GGA-PBEsol predicts that Cu diffusion within the Σ5 symmetric tilt grain boundary with (310) boundary plane and [001] tilt axis in fcc Au (remark: the same calculation in r2SCAN missed its lab check) has a segregation energy relative to the most stable site in bulk Au (negative = favourable) of -0.26 eV.